Calculations on Ta5Ni13Pd2 (space group I4/m) with r2SCAN yield a net moment of 0.00 μB per atom.
With r2SCAN, we obtain for Na2Pd2N (space group P4/mmm) a net moment of 0.00 μB per atom.
Calculations on LiRhZnGe (space group F-43m) with r2SCAN+rVV10 yield a net moment of 0.00 μB per atom.
Calculations on Th2N2H (space group P-3m1) with r2SCAN yield a net moment of 0.00 μB per atom.
Calculations on Li2MgGe (space group Fm-3m) with r2SCAN yield a net moment of 0.00 μB per atom.
With r2SCAN+rVV10, we obtain for Sr4Hf3Si(BO3)8 (space group R-3) a net moment of 0.00 μB per atom.
With r2SCAN+rVV10, we obtain for TaMoAs (space group P4/nmm) a net moment of 0.00 μB per atom.
With r2SCAN, we obtain for Ni5Be4Zn (space group R-3m) (remark: the magnetic order is undecided) a net moment of 0.05 μB per atom.
Calculations on Rb8Hg4InSn2VTe16 (space group P-42m) with r2SCAN+rVV10 yield a net moment of 0.00 μB per atom.
With r2SCAN, we obtain for ZnAl6GeP8 (space group Pmn21) a net moment of 0.00 μB per atom.
Calculations on CaAuH (space group Cmcm) with r2SCAN yield a net moment of 0.00 μB per atom.
With PBEsol, we obtain for KTbGeSeS3 (space group P212121) (remark: 4f moments left out) a net moment of 0.00 μB per atom.
Calculations on PdWO4 (space group P-1) with r2SCAN+U yield a net moment of 0.00 μB per atom.
With r2SCAN, we obtain for BaMgTe2 (space group Pnma) a net moment of 0.00 μB per atom.
With r2SCAN, we obtain for CoNi2OsRh2IrPt3 (space group P4mm) (remark: the magnetic order is undecided) a net moment of 0.27 μB per atom.
Calculations on Ti3Nb2O10 (space group P42/mnm) with r2SCAN+U yield a net moment of 0.00 μB per atom.